Calculated properties

crystal & system & method & remark & result \\
\hline
gaseous pivalic acid (tBuCOOH) & C atom (bonded to 4 C), isolated molecule & r2SCAN ΔSCF on r2SCAN+rVV10 geometries & - & core-level C 1s binding energy (from the vacuum level, calibrated to one measured line) 291.30 eV; core-level C 1s binding-energy shift (relative to C bonded to 4 H in gaseous CH4) 0.46 eV; initial-state part of the C 1s shift (relative to C bonded to 4 H in gaseous CH4) 1.53 eV; final-state (screening) part of the C 1s shift (relative to C bonded to 4 H in gaseous CH4) -1.07 eV \\
gas-phase dissociative ionization e⁻ + SiH2(iBu) → SiH2⁺ + iBu + 2 e⁻ & - & B2GP-PLYP-D3(BJ)//ωB97X-D3(BJ) & not checked against measurements & thermochemical threshold energy at 0 K 11.57 eV \\